crystal, symmetry, system, theory, remark, result
HfSiO4, I41/amd, "B on Si's site next to B on Si's site, charge -1, spin 1/2, about C1 symmetry, nucleus: B with 4 O at 1.50 to 1.51 Å, part of the defect, 3.53 Å from the atom with the most spin", r²SCAN on HSE06 geometries, this charge is never the stable one, ¹¹B quadrupolar coupling constant CQ -0.20 MHz; atomic spin population (Voronoi partitioning) -0.001 electrons
GaN(0001) with three F for every four top Ga atoms, -, "reaction Ga* + F* + SiBr4(g) → GaBr* + SiFBr3(g) at a top Ga atom (originally bonded to 3 N and 3 F), 1.40 nm² cell", ωB97M-V//r²SCAN+rVV10, not checked against measurements; the polar slab has an unscreened field, ligand uptake energy (negative = exothermic) -1.23 eV